DFT (r2SCAN) predicts that cubic IrMn$_{22}$B$_{6}$ (space group Fm$\bar{3}$m, No. 225) has a formation energy of -0.19 eV per atom. r²SCAN+rVV10 gives Cd2AsSe4F (space group P1) a volume of 25.7 Å³ per atom.